{"compound": "N dangling bond (backed by three Si) with S in place of the N near the interface of Si3N4 on Si(111)", "system": "at a depth of 5.1 Å in amorphous Si₃N₄ from interface 1", "method": "HISS", "remark": "one site in one model; not checked against measurements", "passivation reaction energy (negative if exothermic) exchanging atoms with orthorhombic S8 and N2 molecules (Fermi level at mid-gap of Si) [eV]": 0.91}